Calculated properties

* InSbSe3 [P321]: r²SCAN+rVV10 mass per unit volume 5.74 g/cc, decomposition energy ΔE_d (compound minus competing phases) 29 meV atom⁻¹, cohesive energy per atom 3.17 eV per atom [measured: InSbSe3 (α, orthorhombic): density 6.11 g/cm³ (calculated from lattice parameters)]
* CdZnGaAlSbAsS2 [P21]: DFT-r2SCAN mass per unit volume 4.64 g/cc, decomposition energy ΔE_d (compound minus competing phases) 55 meV atom⁻¹, cohesive energy per atom 3.16 eV per atom
* Ca4Ag4Bi4Ge4(OH)3Se14Cl [P21/m]: r²SCAN+rVV10 mass per unit volume 5.99 g/cc, decomposition energy ΔE_d (compound minus competing phases) 72 meV atom⁻¹, cohesive energy per atom 3.69 eV per atom
* CuZn3InS5 [P1]: DFT-r2SCAN mass per unit volume 4.39 g/cc, decomposition energy ΔE_d (compound minus competing phases) 11 meV atom⁻¹, cohesive energy per atom 3.37 eV per atom
* Hf3O3N2 [Cmcm]: DFT-r2SCAN mass per unit volume 9.10 g/cc, decomposition energy ΔE_d (compound minus competing phases) 25 meV atom⁻¹, cohesive energy per atom 7.61 eV per atom
* KNaGa2Ti4O12 [P21/m]: r²SCAN+rVV10 mass per unit volume 3.91 g/cc, decomposition energy ΔE_d (compound minus competing phases) 46 meV atom⁻¹, cohesive energy per atom 5.96 eV per atom
* Zr16N17 [P-1]: DFT-r2SCAN mass per unit volume 6.93 g/cc, decomposition energy ΔE_d (compound minus competing phases) 6 meV atom⁻¹, cohesive energy per atom 7.14 eV per atom, N(E_F) 0.27 per eV per atom
* Zr3SnC2 [P63/mmc]: DFT-r2SCAN mass per unit volume 7.02 g/cc, decomposition energy ΔE_d (compound minus competing phases) -15 meV atom⁻¹, cohesive energy per atom 6.88 eV per atom, N(E_F) 0.28 per eV per atom